Simulation summary

When a Zr atom occupying a Hf lattice site paired with an Y atom occupying a Hf lattice site in monoclinic HfO2 in P21/c, monoclinic (charge -1, atom: O with 1 Zr at 1.99 Å, 1 Hf at 2.08 Å and 1 Y at 2.17 Å, 2.0 Å from the defect) is calculated with PBEsol ΔSCF on r2SCAN geometries (remark: such values missed their lab check), the O 1s binding energy shift with respect to the corresponding site in the pristine bulk is -0.53 eV and the O 1s XPS chemical shift vs. the mean of all oxygen sites in the defect-free crystal is -0.77 eV.

When an O atom (bonded to W, and to Ru of the surface) of intact adsorbed WOCl4 on (0001) face of ruthenium with 25% of its hcp hollows filled by oxygen in a 2×2 superstructure (adsorbed at a surface density of 0.99 × 10¹⁴ per cm²) is calculated with RPBE ΔSCF on r2SCAN+rVV10 geometries (remark: not checked against measurements; at best metastable, as a reacted form is lower), the ΔBE(O 1s) vs. O bonded to W in WOCl4(g) (adsorbate-free surface work function Φ added) is -3.17 eV.